crystal & space group & case & method & remark & work function [eV] \\
\hline
NbPd$_{7}$ (100) surface & I4/mmm & 5.9 Å thick film & DFT (PBEsol) & - & 4.86 \\
Zr$_{3}$TaSe$_{8}$ & - & P$_{Se}$ (site 4 of 4) in a sheet, P doping level: 4.17% & HSE03 & - & 5.08 \\
Hf$_{3}$Fe$_{2}$In (110) surface & P4/mmm & 12.9 Å thick film & DFT (PBEsol) & - & 4.28 \\
Nb3Ir4Zn & P4/mmm & (110) surface, 10.1 Å film & DFT (PBEsol) & - & 4.69 \\
VPd5 & Cmmm & (010) surface, 17.1 Å film & HISS & - & 4.89 \\
LaIrPdGa$_{2}$ (100) surface & P4/nmm & 8.5 Å thick film & r2SCAN+SOC & - & 3.80 \\
LiTaCoAl (110) surface & F$\bar{4}$3m & 12.5 Å thick film & TASK & - & 3.10 \\
Sc$_{6}$Ag$_{5}$Sn (001) surface & Immm & 21.7 Å thick film & HSE06 hybrid DFT & - & 3.70 \\
1T-chromium ditelluride & - & two-dimensional crystal, layer number N = 1 & r2SCAN+rVV10 & - & 5.55 \\
Sc3RhGaAl2Sn2 & - & (010) film, about 12 Å thick ({10-10} on the underlying hexagonal axes), with Mg for the outermost Sc & DFT (PBEsol) & - & 3.95 \\
Hf$_{2}$Nb$_{2}$Zn (110) surface & I4/mmm & 9.4 Å thick film & HSE06 hybrid DFT & - & 4.50 \\
cesium hexabromotungstate(IV) & Fm-3m & (111)-oriented surface, 18.3 Å slab & r2SCAN+D3(BJ)-ATM & - & 4.09 \\
SrMgPd & - & (100) film, about 8 Å thick, with Si for the outermost Pd & r2SCAN meta-GGA & - & 3.67 \\
Sr$_{2}$Rh (111) surface & Fm$\bar{3}$m & 8.3 Å thick film & SCAN+rVV10 & - & 2.44 \\
V$_{7}$Ru$_{5}$ (010) surface & Cmmm & 6.3 Å thick film & HSE06 hybrid DFT & - & 4.78 \\
RhNiCuGa (110) surface & F$\bar{4}$3m & 8.2 Å thick film & EV93 & - & 4.24 \\
YScIrZn & - & thin (110)-oriented layer, thickness ~10 Å, Hf replacing the outermost Sc atoms & DFT (PBEsol) & - & 3.49 \\
SrGa6 & P4/nbm & (101) surface, 11.9 Å film & vdW-DF-C09 & doubtful: the cells may differ in a second way, such as a distortion that only some of them made, so their differences needn't come from the stated change & 3.42 \\
Ca$_{5}$Mg$_{4}$Y (101) surface & P4/mmm & 7.6 Å thick film & HSE12s & doubtful: the cells may differ in a second way, such as a distortion that only some of them made, so their differences needn't come from the stated change & 2.90 \\
CaMg3Zn & P21/m & (001) surface, 7.8 Å film & r2SCAN meta-GGA & - & 3.12 \\
LaPt2Ga & P63/mmc & (11-20) surface, 10.9 Å film & r2SCAN meta-GGA & - & 3.65 \\
Nb$_{4}$WSi$_{3}$ (101) surface & I4/mcm & 11.2 Å thick film & optB88-vdW & - & 4.38 \\
Hf2Al & I4/mcm & (100) surface, 6.8 Å film & BLYP & - & 2.72 \\
Zr$_{2}$NiCu (010) surface & P2$_{1}$/m & 4.1 Å thick film & DFT (PBEsol) & - & 4.00 \\